First-principles data

crystal & space group & system & theory & remark & result \\
\hline
a free-standing (001) film of 6 cation layers cut from monoclinic (P21/c) Hf0.5Zr0.5O2 & - & Hf and Zr in alternate planes, 2×1 cell, bare, doped with 1 Mg for Hf and 1 O vacancy per 53 Å² cell, dopants in the middle layers & r²SCAN on r²SCAN+rVV10 geometries & not checked against measurements; its sign can depend on which middle layer the dopants took & doping-induced shift in the vacuum-level offset (high-E$_{vac}$ side minus low-E$_{vac}$ side, as assigned before doping) 0.29 eV \\
silanol-terminated SiO$_2$ (α-cristobalite, (101) face) with 4.9 single ≡Si–OH sites per nm² & - & O atom (in C2H7O3Si; bonded to H and O; accepting an H bond from O, donating an H bond to O) of the adsorbed product of the step O-SiHMe2* + O3 → O-SiMe2(OOOH)* (earlier: SiH2Me2 binds at O-H and loses H as H2), coverage 0.61 per nm² & PBEsol ΔSCF on r²SCAN+rVV10 geometries & its lab check passed, but had no case like this; the product may have lower forms; less sure, as electrons probably drifted into a level that the hole pulls down & O 1s core ionization energy (relative to the vacuum level of the surface with no adsorbate, calibrated using one experimental peak) 539.30 eV; O 1s CLS relative to the substrate component 1.36 eV \\
RP Ba$_4$Hf$_3$O$_{10}$ & - & (001) film at 0% biaxial strain, space group I4/mmm, the ideal Ruddlesden-Popper cell's axes a ≤ b & DFT (LDA) & the same calculation in PBEsol on the r2SCAN+rVV10 structure missed its lab check; its symmetry isn't settled & clamped-ion permittivity ε$_∞$,a 4.59; electronic dielectric constant ε$_∞$ along b 4.59; ε$_∞$ (E ∥ c) 4.64 \\
Al$_8$SbAs$_7$ & F$\bar{4}$3m & substitutional boron impurity at the aluminum site (B$_{Al}$), an ordered alloy, on the 16e site with 3 As + 1 Sb neighbours at a mean 2.49 Å, with the pure elements as reservoirs & rev-vdW-DF2 with HSE06 band edges & not checked against measurements & formation energy (E$_F$ = E$_g$/2) 1.63 eV; favored charge state for the Fermi level at the gap center 0.00 e \\
the reaction AlCpCl* → AlCl* + (Cp)* on Al/Cu-terminated θ-CuAl2(101) & - & - & optB88-vdW//rev-vdW-DF2 & the same calculation in rev-vdW-DF2 missed its lab check & energy barrier for the surface reaction from the adsorbed initial state 0.39 eV \\
amorphous In-Ga-Zn-O (In:Ga:Zn = 2:1:3) & - & Zn atom (bonded to 4 O at 1.88 to 2.09 Å), defect-free, quenched sample 7 & r²SCAN with semicore states & such values missed their lab check; a learned potential made the glass; the sign means little, as η is near 1 & ⁶⁷Zn NMR quadrupolar coupling parameter C_Q -23.9 MHz \\
Si & Fd$\bar{3}$m & Mo_Si at the 30° Shockley partial, Burgers vector 1/6⟨112⟩, line along ⟨110⟩, glide plane (111), core structure: glide set, with its core atoms paired along the line, one defect per 15.4 Å of line & HSE06 on r²SCAN geometries & the same calculation in r2SCAN missed its lab check & binding energy to the dislocation in charge state 0 (positive = attractive) 0.47 eV; binding energy to the dislocation in charge state -1 (positive = attractive) 0.85 eV \\
F/Al(111) at a coverage of 21.8 atoms/nm² & - & recoil ejection of F from the surface, kick along the outward normal to the F atom, which has 2 F-Al bonds to the surface and is outermost, 0.83 nm² cell at 0 K, one trajectory after a recoil of 9.782 eV & r²SCAN molecular dynamics & the fragment may still share charge with the slab where its flight was stopped & force pulling the F atom back toward the surface at 5.53 fs 3.98 eV/Å; force pulling the F atom back toward the surface at 11.71 fs 3.94 eV/Å; force pulling the F atom back toward the surface at 17.67 fs 3.14 eV/Å; force pulling the F atom back toward the surface at 26.07 fs 2.20 eV/Å; force pulling the F atom back toward the surface at 36.06 fs 1.58 eV/Å; force pulling the F atom back toward the surface at 45.71 fs 0.81 eV/Å \\
gaseous WF6(thf) & - & name: hexafluoro(tetrahydrofuran)tungsten & r²SCAN-D4//ωB97X-D3(BJ) & not checked against measurements & ionization energy without geometry relaxation 10.53 eV; IE_ad (cation made up of loosely associated fragments) 8.93 eV; EA (vertical) 1.19 eV; adiabatic EA with the anion optimized to a complex of weakly interacting fragments 2.71 eV; VDE (fragmented anion, loosely held together) 3.35 eV \\
bare Ge(100), with buckled dimers (p(2×2)) & - & band of the symmetric N-C stretch of CH3 bonded to N (the lower in wavenumber of 2 such; one mode per cell) at the reacting site after the step Hf(NMe2)4 → Hf(NMe2)3* + NMe2*, 1.3 nm² cell & r²SCAN+rVV10 & the product may have lower forms & ω$_{harm}$ 908 1/cm; harmonic band position after H → D exchange 808 1/cm \\
AlF3 & - & recoiling Al atom, α-AlF3 structure, bonded to 6 F, 176-atom cell at 0 K, kicked along [0.3 0.7 -1 0.59], 9° from pointing at a bonded neighbour, on a line that passes 0.3 Å from the F atom 1.8 Å ahead, one trajectory after a recoil of 67.5 eV & HSE06 on r²SCAN geometries & not checked against measurements & maximum potential energy along the trajectory relative to the perfect crystal 47.01 eV \\
H atom transfer from adsorbed CH$_3$CH$_2$CH$_3$ to the Al-terminated Ni$_2$Al$_3$(10$\bar{1}$1) surface, leaving CH$_3$CHCH$_3$* & - & - & harmonic transition-state theory on RPBE//rev-vdW-DF2 & the reactant is unbound in this method, so this means little & log10 of the rate constant of the forward reaction in s⁻¹ at 200 °C 0.1; log10 of the rate constant of the forward reaction in s⁻¹ at 300 °C 2.1; log10 of the rate constant of the forward reaction in s⁻¹ at 400 °C 3.5 \\
F-terminated m-HfO$_2$($\bar{1}$11) (18.3 F nm⁻²) & - & surface Hf atom (bonded to 5 F and O, and to N of the adsorbate; 0.7 Å below the adsorbate-free surface's top heavy atom) beside intact adsorbed ZrCp(NMe2)3, coverage 0.76 per nm² & PBEsol ΔSCF on r²SCAN+rVV10 geometries & its lab check passed, but had no case like this; the surface is metastable, as it has a lower form; partly dissociated, with a bond stretched by over 18%; a bond of the surface opens; less sure, as electrons probably drifted into a level that the hole pulls down; less sure for a transition metal in a compound & Hf 4f7/2 CLS relative to the substrate component 1.47 eV \\
GaAs & - & arsenic–nitrogen complex (As$_{Ga}$–N$_{As}$), charge 0, C3v symmetry, local vibrational mode: the highest of 2, 2-fold degenerate & DFT-r2SCAN & - & harmonic vibrational wavenumber 622 1/cm; ω$_{harm}$ (64-site cell, 1 k-point) 628 1/cm; localised-mode wavenumber in the harmonic approximation for ¹⁵N rather than ¹⁴N on the defect's N site 603 1/cm \\
bare Cu(100) & - & reaction H2 → H* + H* (dissociative adsorption), 1.01 nm² cell & RPBE//r²SCAN+rVV10 & r2SCAN+rVV10 missed its lab check on barriers & activation barrier from the adsorbed state 0.43 eV; relative energy of the transition state (zero = separated reactants) 0.69 eV; E$_a$,rev 0.79 eV; effective energy barrier (largest climb from any state to any later state on the path) 0.69 eV \\
MoO2Cl2 adsorbed on fluorinated wurtzite ZnO(0001), with 5.6 bridging F per nm² & - & coverage 0.92 per nm², intact & r²SCAN+rVV10 & the slab has an unscreened polarization field; a bond of the surface opens & shortest Cl_ads–Zn_surf bond distance 2.43 Å; shortest O_ads–Zn_surf bond distance 2.09 Å; shortest Mo_ads–F_surf bond distance 1.96 Å; maximum adsorption-induced Mo–Cl bond length change 0.176 Å; maximum adsorption-induced Mo–O bond length change 0.048 Å \\